Computed values

When cubic Nb1 O6 Sr2 Ti1 [Fm-3m] (+1.5% uniaxial strain along [110], other dimensions held) is calculated with DFT (PBEsol), the density of states N(E) averaged over approximately EF ± 0.2 eV is 0.208 states/eV per atom, the strain-induced change in total energy is 2.583 meV per atom and the uniaxial tensile stress (negative in compression) is 4.550 GPa.

We ran DFT (PBE) on BaVS3 [P63/mmc] (on the lattice of BaZrS3) and found that its density of states N(E) averaged over approximately EF ± 0.2 eV is 0.461 states/eV per atom, its spin polarisation of the electronic states near the Fermi level is 87.94 % and its largest atomic spin magnetic moment is 1.057 μB.